First-principles data

We ran r2SCAN on HSE06 geometries on Ge-site Cu (Cu_Ge) in rutile germanium dioxide (#136) (charge -2, spin 1/2, about C2h symmetry, nucleus: Cu with 6 O at 1.95 to 2.05 Å, part of the defect and with the most spin) (remark: not checked against measurements; the sign means little, as η is near 1) and found that its copper-63 quadrupolar coupling constant is -128 MHz.